Calculated properties

formula; symmetry; system; theory; remark; E_vac − EF [eV]
orthorhombic V3Cu(010) surface; Cmmm; 5.8-Å-thick slab; HISS; -; 4.36
TaSnSSe3; -; Bi atom occupying a Se lattice site (BiSe) (next to 1 Sn and 2 Ta) in a sheet, 16.7% Bi-doped; HISS; doubtful; 5.29
Ba4Mg5Y; P4/mmm; (110) surface, 11.6 Å film; HSE06; -; 2.54
La2Pd2SiAs; P-6m2; (11-20) surface, 10.7 Å film; optPBE-vdW; -; 3.90
tetragonal ZrNiSi(001) surface; I4/mmm; 12.9-Å-thick slab; BEEF-vdW; -; 3.21
monoclinic HgP2(11-20) surface; Cm; 8.3-Å-thick slab; PBEsol; doubtful; 4.72
Ta2Te3; -; I atom occupying a Te lattice site (ITe) (site 1 of 3) in a sheet, sublattice concentration 1/18; r2SCAN; doubtful; 4.42
orthorhombic Ir3Co(100) surface; Imm2; 8.1-Å-thick slab; BEEF-vdW; -; 5.08
monoclinic PtPd5(100) surface; C2/m; 6.7-Å-thick slab; PBEsol; -; 5.47
orthorhombic Ge5Si3C2(010) surface; Imm2; 7.3-Å-thick slab; LDA; -; 4.87
tetragonal Sc5PdNi4(110) surface; P4/mmm; 4.5-Å-thick slab; PBEsol; -; 3.31
Mg2AuAg; Fm-3m; (110) surface, 13.8 Å film; r2SCAN; -; 4.08
cubic LaYInGa(110) surface; F-43m; 7.9-Å-thick slab; r²SCAN+SOC; -; 3.53
tetragonal Sc5IrZn4(110) surface; P4/mmm; 9.3-Å-thick slab; PBEsol; -; 3.81
Ge3S2Se4; -; 2D slab; WC; doubtful: the result may owe much to the strain of another method's geometry; 5.57
tetragonal NbIr2(001) surface; I41/amd; 12.0-Å-thick slab; r2SCAN; -; 4.97